Computed values

* shorted FeCAP made of (001)-oriented Pca21 HfO₂ and (111)-oriented, hafnium-terminated HfN electrodes, 8 cation planes thick, rock-salt HfN strained to fit the film, abrupt single-domain model, polarization counted from cubic fluorite, planes counted from the interface that the polarization points away from: r2SCAN+rVV10 (remark: not checked against measurements; the electrode is strained by up to 5.8%) polar cation–anion off-centring along the film normal in cation layer 2 0.30 Å, polar cation–anion off-centring along the film normal in cation layer 3 0.31 Å, polar cation–anion off-centring along the film normal in cation layer 4 0.31 Å, polar cation–anion off-centring along the film normal in cation layer 5 0.31 Å, polar cation–anion off-centring along the film normal in cation layer 6 0.32 Å, polar cation–anion off-centring along the film normal in cation layer 7 0.32 Å
* Mo/o-Hf₀.₅Zr₀.₅O₂/Mo stack in short circuit ((001)-oriented Pca2_1 film, (110)-oriented metal), 8 cation planes thick, ordered alloy, bcc Mo strained to fit the film, abrupt single-domain model, polarization counted from cubic fluorite, polarized from bottom to top, with one added O atom between cation planes 1 and 2 from the bottom, one per 79 Å², neutral cell, planes counted from the interface that the polarization points away from: r2SCAN+rVV10 (remark: not checked against measurements; the defect may be spread over several sites) polar cation–anion off-centring along the film normal in cation layer 2 0.33 Å, polar cation–anion off-centring along the film normal in cation layer 3 0.24 Å, polar cation–anion off-centring along the film normal in cation layer 4 0.25 Å, polar cation–anion off-centring along the film normal in cation layer 5 0.26 Å, polar cation–anion off-centring along the film normal in cation layer 6 0.26 Å, polar cation–anion off-centring along the film normal in cation layer 7 0.25 Å
* ferroelectric orthorhombic (Pca2_1) ZrO₂(001) sandwiched between short-circuited Co-terminated CoSi₂(001) electrodes, 8 cation planes thick, fluorite-type CoSi2 strained to fit the film, abrupt single-domain model, polarization counted from cubic fluorite, polarized from bottom to top, with one O moved from the film's outermost layer into the electrode at the bottom interface, one per 53 Å², neutral cell, planes counted from the interface that the polarization points away from: r2SCAN+rVV10 (remark: not checked against measurements) polar cation–anion off-centring along the film normal in cation layer 2 0.42 Å, polar cation–anion off-centring along the film normal in cation layer 3 0.39 Å, polar cation–anion off-centring along the film normal in cation layer 4 0.39 Å, polar cation–anion off-centring along the film normal in cation layer 5 0.39 Å, polar cation–anion off-centring along the film normal in cation layer 6 0.41 Å, polar cation–anion off-centring along the film normal in cation layer 7 0.42 Å
* short-circuited Mo(110)/wurtzite Al₀.₆₇Sc₀.₃₃N(0001)/Mo(110) capacitor, 8 cation planes thick, ordered alloy with zigzag chains of the rarer cation, bcc Mo strained to fit the film, abrupt single-domain model, with 1/3 N removed for each outermost cation at its top interface, polarized away from the top interface, planes counted from the interface that the polarization points away from: r2SCAN+rVV10 (remark: not checked against measurements) polar cation–anion off-centring along the film normal in cation layer 2 0.52 Å, polar cation–anion off-centring along the film normal in cation layer 3 0.52 Å, polar cation–anion off-centring along the film normal in cation layer 4 0.52 Å, polar cation–anion off-centring along the film normal in cation layer 5 0.52 Å, polar cation–anion off-centring along the film normal in cation layer 6 0.52 Å, polar cation–anion off-centring along the film normal in cation layer 7 0.52 Å
* ferroelectric orthorhombic (Pca2_1) Hf₀.₅Zr₀.₅O₂(001) sandwiched between short-circuited Si-terminated CoSi₂(001) electrodes, 8 cation planes thick, ordered alloy, fluorite-type CoSi2 strained to fit the film, abrupt single-domain model, polarization counted from cubic fluorite, with 1/2 O removed for each outermost cation at its top interface, polarized away from the top interface, planes counted from the interface that the polarization points away from: r2SCAN+rVV10 (remark: not checked against measurements; the electrode is strained by up to 5.1%) polar cation–anion off-centring along the film normal in cation layer 2 0.27 Å, polar cation–anion off-centring along the film normal in cation layer 3 0.28 Å, polar cation–anion off-centring along the film normal in cation layer 4 0.28 Å, polar cation–anion off-centring along the film normal in cation layer 5 0.28 Å, polar cation–anion off-centring along the film normal in cation layer 6 0.29 Å, polar cation–anion off-centring along the film normal in cation layer 7 0.27 Å